DFT results

Formula & Symmetry & Method & E_f [eV/atom] \\
\hline
CuGaO2 (copper gallium oxide) & P3m1 & PBE & -1.0 \\